{"formula": "Sc2ZrS4", "sg": "P4/mmm", "xc": "DFT (r2SCAN)", "ρ [g cm⁻³]": 3.74, "formation energy ΔE_cp relative to the most competing phases [meV atom⁻¹]": 109, "E_coh per atom [eV per atom]": 5.64, "density of states at the Fermi energy [per eV per atom]": 0.27}
{"formula": "PtF2", "sg": "P42/mnm", "xc": "DFT (r2SCAN)", "net magnetization [μB per atom]": 0.00}
{"formula": "BaZnAlI7", "sg": "P1", "xc": "r2SCAN+rVV10", "ρ [g cm⁻³]": 4.32, "formation energy ΔE_cp relative to the most competing phases [meV atom⁻¹]": 43, "E_coh per atom [eV per atom]": 2.88}
{"formula": "HfTe3", "sg": "P21/m", "xc": "r2SCAN, from the optical spectrum", "conduction-electron plasma energy [eV]": 3.89}